{"compound": "clean Ni(111) single-crystal surface", "system": "ordered monolayer of the thiol C6H6S (R-SH → RS* + ½ H2, R = phenyl), surface density 3.21 molecules per nm², 1 in each cell", "method": "r2SCAN+rVV10 on rev-vdW-DF2 geometries", "remark": "not checked against measurements; uncertain by about 0.2 μB; a ring has leant over, and binds through its carbons", "Δμ_spin of the ferromagnetic slab (coated − uncoated) [μB per molecule]": -1.2}
{"compound": "bare Co(0001)", "system": "ordered monolayer of the phosphonic acid C11H26NO3P (R-PO(OH)2 → RPO3H* + ½ H2, R = 11-aminoundecyl), 3.81 molecules per nm², 1 per cell", "method": "rev-vdW-DF2", "remark": "not checked against measurements; uncertain by about 0.2 μB", "Δμ_spin of the ferromagnetic slab (coated − uncoated) [μB per molecule]": 0.0}